DFT results

Q: What does r2SCAN meta-GGA give for Pd2S3 (Pmmn)?
A: The optical dielectric constant calculated with r2SCAN is 9.83.

Q: What does r2SCAN meta-GGA give for MgAgAs-type TiPtGe?
A: The optical dielectric constant calculated with r2SCAN is 17.32.

Q: What does r2SCAN meta-GGA give for Cu2B2Se3S (C2)?
A: The optical dielectric constant calculated with r2SCAN is 8.52.

Q: What does r2SCAN meta-GGA give for Al2TeSe2 (I41md)?
A: The optical dielectric constant calculated with r2SCAN is 5.32.

Q: What does r2SCAN meta-GGA give for In3GaO6 (R-3)?
A: The optical dielectric constant calculated with r2SCAN is 4.21.

Q: What does r2SCAN meta-GGA give for Ba2InSbS5 (Pnma)?
A: The optical dielectric constant calculated with r2SCAN is 5.88.

Q: What does r2SCAN meta-GGA give for CsBaBi (Pnma)?
A: The optical dielectric constant calculated with r2SCAN is 6.89.

Task: estimate the r2SCAN meta-GGA result for KSn3As3 (Pnma).
Answer: optical dielectric constant calculated with r2SCAN 12.00